Simulation summary

r2SCAN, averaged at 300 K run on Bi₂S₂IBr [Pmc2₁] finished: avg. m_h* = 1.44 m₀
r2SCAN+rVV10, averaged at 300 K run on MgCa₃Si₂ [Pmc2₁] finished: avg. m_h* = 0.38 m₀
r2SCAN+rVV10, averaged at 300 K run on NbPtBiO₅ [Pm] finished: avg. m_h* = 1.42 m₀
r2SCAN, averaged at 300 K run on HgPSe2S [P-1] finished: avg. m_h* = 0.97 m₀
r2SCAN+rVV10, averaged at 300 K run on Cs2AgInCl6 double perovskite [Fm-3m] finished: avg. m_h* = 0.83 m₀
r2SCAN, averaged at 300 K run on Li2BeSiTe4 [I-4] finished: avg. m_h* = 0.55 m₀
a calculation of effective masses (r2SCAN on HSE06+D3's structure, without spin-orbit coupling) run on LaMg2I7 [C2/m] finished: avg. m_h* = 1.57 m₀, m*_DOS,e = 1.43 m₀, smallest principal value of the conduction-band effective mass tensor = 0.70 m₀, energy of the next band above the CBM at the same k-point, relative to the CBM = 0.18 eV, DOS effective mass m_d* for holes = 2.47 m₀, m_h* along the lightest direction = 0.84 m₀
r2SCAN, averaged at 300 K run on alpha-ruthenium tetraphosphide [P2₁/c] finished: avg. m_h* = 0.59 m₀